{"formula": "hydroxylated m-HfO₂(1̄11) with terminal and bridging OH coverages of 2.3 and 2.3 nm⁻²", "case": "surface O atom (bonded to 2 H and Hf; donating an H bond to O; 0.4 Å above the adsorbate-free surface's top heavy atom) beside reacted EtCOOH (split into C3H5O2 (on Hf) and H (on O)), at a coverage of 0.76/nm²", "xc": "r2SCAN+rVV10", "remark": "other products may be lower", "smallest bond length d(O–H) [Å]": 0.97, "max. O-H bond distance [Å]": 1.01, "O-Hf bond distance [Å]": 2.28, "donated H-bond length (H···O) [Å]": 1.65}